## CdF₂, free-standing 2D crystal, two layers, turned 180°, F over Cd
PBE+D3(BJ) results
mean nearest-neighbour (NN) spacing: 2.272 Å